Task: estimate the HSE06 on r²SCAN geometries result for an O atom (bonded to 2 In and 2 Zn; 3.04 Å from the defect) at an O vacancy holding two H (charge 0; as two H on metals; the missing O was bonded to 2 Ga and 1 Zn; nearest metals Ga at 1.7 Å, Ga at 1.9 Å, Zn at 3.4 Å, In at 3.9 Å and Ga at 4.1 Å) in amorphous InGaZnO4 of low density (5.24 g/cm³) (remark: such values missed their lab check; a learned potential made the glass).
Answer: ¹⁷O quadrupolar coupling constant C_Q 3.84 MHz